Formula	Symmetry	Case	Functional	Remark	Defect formation energy [eV]
ordered ZrSe0.5Te1.5	#156	neutral Se vacancy defect, relative to the pure elements, supercell of 24 atoms	PBE+D3(BJ)	-	3.75
MgCuAs	P4/nmm	neutral As interstitial, 24-atom cell, from the pure elements	MACE-MPA-0 (machine-learned potential)	-	3.09
ε-ZrH2	I4/mmm	neutral H interstitial, 24-atom cell, H-rich	DFT-PBEsol	-	0.29
HfZr2S6	P-3m1	neutral S interstitial, 36-atom cell, from the pure elements	DFT-PBEsol	doubtful	0.54
ordered Sn1.5Ge1.5N4	#174	neutral N vacancy defect (next to 2 Ge and 1 Sn), relative to the pure elements, supercell of 28 atoms	PET-OMAD-S (machine-learned potential)	-	1.58
PbGe2SeTe2	#156	neutral Se antisite on the Te site (6-fold site), relative to the pure elements, supercell of 24 atoms	PET-OMAD-S (machine-learned potential)	-	-0.18
zinc-blende ZnSe	F-43m	neutral Li interstitial, 32-atom cell, Zn-rich	SevenNet-0+D3(BJ) (machine-learned potential)	-	-0.92
NiCo3Si8	#221	neutral Si vacancy defect, relative to the pure elements, supercell of 24 atoms	DFT (LDA)	doubtful: it includes the strain energy of another functional's geometry	2.90
ordered Hf0.75Zr0.25O2	#38	neutral O vacancy defect (site 3 of 6), relative to the pure elements, supercell of 24 atoms	DFT-PBEsol	doubtful: it includes the strain energy of another functional's geometry	6.46
TiSiC2	#186	neutral native C interstitial, relative to the pure elements, supercell of 32 atoms	DFT-PBE	-	1.61
Si4C3Ge	#38	neutral native Ge interstitial, relative to the pure elements, supercell of 48 atoms	DFT (LDA)	doubtful: it includes the strain energy of another functional's geometry	4.25
OsHf	#166	neutral Hf antisite on the Os site, +2% biaxial (111) strain, 32-atom supercell, Hf-rich conditions	PET-OMat-S (machine-learned potential)	-	0.89
NbSiC2	#156	neutral Nb vacancy defect (site 1 of 2), relative to the pure elements, supercell of 32 atoms	DFT (LDA)	-	4.24
Al3PAsSb	#8	neutral Al antisite on the Sb site, relative to the pure elements, supercell of 54 atoms	r²SCAN+D3(BJ)	doubtful: it includes the strain energy of another functional's geometry	2.80
BiPtY	#216	neutral Bi vacancy defect, relative to the pure elements, supercell of 24 atoms	DFT-PBE	-	3.01
WSeTe	P-6m2	neutral Se interstitial, 24-atom cell, from the pure elements	PET-OMat-S (machine-learned potential)	doubtful: it includes the strain energy of another functional's geometry	3.27